We ran r2SCAN meta-GGA on KLiP2O6 (C2/c) and found that its density is 2.42 g cm⁻³, its formation energy with respect to competing phases is -8 meV per atom and its crystal binding energy relative to isolated atoms is 5.09 eV atom⁻¹.